compound; system; theory; remark; result
parallel bilayer of PtSe2 on HfS2 with its upper layer shifted 7/12 of the cell's long diagonal from AbC CaB stacking; sites lettered from the bottom, anions in capitals, strained to a common lattice, AbC AbC is at 1/3; r2SCAN+rVV10; not checked against measurements; "total energy relative to the AbC AbC-stacked bilayer 17.19 meV per unit cell; spacing of the atomic planes bounding the van der Waals gap 3.202 Å; Δφ (electrostatic potential in vacuum, above minus below) 13.2 mV"
parallel bilayer of HfS2 on ZrS2 in AbC CaB stacking; sites lettered from the bottom, anions in capitals, strained to a common lattice; rev-vdW-DF2; "not checked against measurements; sensitive to the choice of valence shells"; "total energy relative to the AbC AbC-stacked bilayer 75.29 meV per unit cell; spacing of the atomic planes bounding the van der Waals gap 3.470 Å"
parallel bilayer of PtS2 on HfS2 in AbC CaB stacking; sites lettered from the bottom, anions in capitals, strained to a common lattice; optB86b-vdW; "not checked against measurements; sensitive to the choice of valence shells"; "total energy relative to the AbC AbC-stacked bilayer 92.16 meV per unit cell; spacing of the atomic planes bounding the van der Waals gap 3.542 Å"
parallel bilayer of PtSe2 midway between AbC AbC and AbC BcA stacking; sites lettered from the bottom, anions in capitals; r2SCAN+rVV10; not checked against measurements; "total energy relative to the AbC AbC-stacked bilayer 31.40 meV per unit cell; spacing of the atomic planes bounding the van der Waals gap 3.175 Å"